DFT results

[ωB97M-V//ωB97X-D3(BJ)] gas-phase dissociation W(CF3)F5⁺ (rearranged) → WF5 + CF3⁺ (remark: not checked against measurements): 0 K dissociation energy = 1.47 eV
[ωB97M-V//ωB97X-D3(BJ)] reaction Ru(OH)2⁺(g) → Ru(OH)(g) + OH⁺(g) (remark: not checked against measurements; a ground state's spin is unsure): 0 K dissociation energy = 8.17 eV
[ωB97M-V//ωB97X-D3(BJ)] gas-phase dissociation SiHMe3⁺ → SiHMe2⁺ + CH3 (remark: not checked against measurements): 0 K dissociation energy = 0.90 eV
[ωB97M-V//ωB97X-D3(BJ)] gas-phase dissociation La(tBu)Cl2⁻ → LaCl2⁻ + tBu (remark: not checked against measurements): 0 K dissociation energy = 2.24 eV
[ωB97M-V//ωB97X-D3(BJ)] gas-phase dissociation Si2H5(NiPr2)⁺ → NiPr2⁺ (rearranged) + Si2H5, parent molecule: (diisopropylamino)disilane (remark: not checked against measurements): 0 K dissociation energy = 1.28 eV
[ωB97M-V//ωB97X-D3(BJ)] gas-phase dissociation InCl2(Me-amd)⁺ → InCl(Me-amd) + Cl⁺, Me-amd: N,N'-dimethylacetamidinato (remark: not checked against measurements): 0 K dissociation energy = 8.97 eV
[ωB97M-V//ωB97X-D3(BJ)] loss of Cl⁻ from gaseous WHCl4⁻ to give WHCl3 (remark: not checked against measurements): 0 K dissociation energy = 2.46 eV
[ωB97M-V//ωB97X-D3(BJ)] the gas-phase dissociation IrCp(C4H6)⁺ → IrCp + 1,3-C4H6⁺, ligand: butadiene (remark: not checked against measurements): 0 K dissociation energy = 6.58 eV
[ωB97M-V//ωB97X-D3(BJ)] reaction VCl3(NCO)⁺(g) → VCl2(NCO)(g) + Cl⁺(g) (remark: not checked against measurements): 0 K dissociation energy = 6.62 eV
[ωB97M-V//ωB97X-D3(BJ)] the gas-phase dissociation NsBu2⁺ (rearranged) → CH3CH2CHNCH(CH3)CH2CH3 + CH3⁺, parent molecule: di-sec-butylaminyl radical (remark: not checked against measurements): 0 K dissociation energy = 6.06 eV
[ωB97M-V//ωB97X-D3(BJ)] gas-phase dissociation GeH(OMe)3⁻ → Ge(OMe)3⁻ + H (remark: not checked against measurements; the ion is at best metastable): 0 K dissociation energy = 0.59 eV
[ωB97M-V//ωB97X-D3(BJ)] the gas-phase dissociation Ru(CO)3(thf)⁻ → Ru(CO)2(thf)⁻ + CO, thf: tetrahydrofuran (remark: not checked against measurements): 0 K dissociation energy = 1.69 eV